{"formula": "CaEuMg₄Cu₄", "sg": "P-1, No. 2", "xc": "DFT (r2SCAN)", "mean density of states in a window of roughly ±0.2 eV centred on EF [states/eV per atom]": 0.632, "spin polarization around the Fermi energy [%]": 30.77, "maximum site-projected spin moment [Bohr magnetons]": 6.512}
{"formula": "Mo3Mg", "sg": "Pm-3n", "xc": "hybrid DFT (HSE06)", "mean density of states in a window of roughly ±0.2 eV centred on EF [states/eV per atom]": 0.676, "Voigt–Reuss–Hill shear modulus [GPa]": 67.99, "VRH Young's modulus [GPa]": 184.1, "C11 [GPa]": 389.2, "C12 [GPa]": 120.5, "C44 [GPa]": 41.50}
{"formula": "InBi", "sg": "P4/nmm, No. 129", "case": "+2.4% biaxial strain in the (110) plane", "xc": "mBEEF", "remark": "doubtful: the k-mesh, or the interpolation on it, may be too coarse", "mean density of states in a window of roughly ±0.2 eV centred on EF [states/eV per atom]": 0.238, "Fermi velocity averaged over the Fermi surface [10⁵ m/s]": 5.863}
{"formula": "ErZrCo₂", "sg": "P4/mmm, No. 123", "xc": "MS0", "mean density of states in a window of roughly ±0.2 eV centred on EF [states/eV per atom]": 0.464, "Fermi velocity averaged over the Fermi surface [10⁵ m/s]": 5.488, "spin polarization around the Fermi energy [%]": 30.51, "maximum site-projected spin moment [Bohr magnetons]": 2.666}
{"formula": "SnV2S2Se4", "sg": "C2/m", "xc": "DFT (r2SCAN)", "mean density of states in a window of roughly ±0.2 eV centred on EF [states/eV per atom]": 0.408}
{"formula": "NbHfB2", "sg": "Amm2", "xc": "DFT (PBEsol)", "mean density of states in a window of roughly ±0.2 eV centred on EF [states/eV per atom]": 0.344, "Fermi velocity averaged over the Fermi surface [10⁵ m/s]": 5.194}
{"formula": "PtAg", "sg": "R-3m, No. 166", "xc": "DFT (r2SCAN)", "mean density of states in a window of roughly ±0.2 eV centred on EF [states/eV per atom]": 0.618, "Fermi velocity averaged over the Fermi surface [10⁵ m/s]": 5.845}
{"formula": "CaC2-type YC₂", "case": "+1.8% shear strain between [100] and [001]", "xc": "HISS", "mean density of states in a window of roughly ±0.2 eV centred on EF [states/eV per atom]": 0.211, "Fermi velocity averaged over the Fermi surface [10⁵ m/s]": 10.87, "energy difference ΔE with respect to the unstrained lattice [meV/atom]": 0.306, "shear stress τ [GPa]": 0.404}
{"formula": "RhCo₃Ni₂", "sg": "Amm2, No. 38", "xc": "DFT (PBEsol)", "mean density of states in a window of roughly ±0.2 eV centred on EF [states/eV per atom]": 0.920, "spin polarization around the Fermi energy [%]": -55.94, "maximum site-projected spin moment [Bohr magnetons]": 1.787}
{"formula": "ordered YGa₀.₅In₀.₅N₂", "sg": "Cmmm, No. 65", "case": "on the lattice of Y2ScInN4", "xc": "TPSS", "mean density of states in a window of roughly ±0.2 eV centred on EF [states/eV per atom]": 0.026}
{"formula": "BaSrZn2Sn2", "sg": "P-3m1", "case": "-0.8% biaxial strain in the (0001) plane", "xc": "DFT (r2SCAN)", "mean density of states in a window of roughly ±0.2 eV centred on EF [states/eV per atom]": 0.213, "energy difference ΔE with respect to the unstrained lattice [meV/atom]": 1.459, "mean biaxial stress (tension positive) [GPa]": -0.854}
{"formula": "Rh₃VAs₄", "sg": "Pm, No. 6", "xc": "DFT (r2SCAN)", "remark": "doubtful: two programs disagree under PBEsol", "mean density of states in a window of roughly ±0.2 eV centred on EF [states/eV per atom]": 0.385}
{"formula": "YRuAu", "sg": "Imma", "case": "on the lattice of YRuIr", "xc": "HLE17", "mean density of states in a window of roughly ±0.2 eV centred on EF [states/eV per atom]": 0.879}
{"formula": "BaHgP", "sg": "P6₃/mmc, No. 194", "xc": "hybrid DFT (HSE06)", "mean density of states in a window of roughly ±0.2 eV centred on EF [states/eV per atom]": 0.714}
{"formula": "V₃S₄Se₂", "sg": "P3m1, No. 156", "xc": "r2SCAN+D3(BJ)", "mean density of states in a window of roughly ±0.2 eV centred on EF [states/eV per atom]": 0.187, "spin polarization around the Fermi energy [%]": -29.02, "maximum site-projected spin moment [Bohr magnetons]": 1.021}
{"formula": "Ag₃Cu₂NiIn₂", "sg": "R3m, No. 160", "xc": "LAK", "mean density of states in a window of roughly ±0.2 eV centred on EF [states/eV per atom]": 0.275}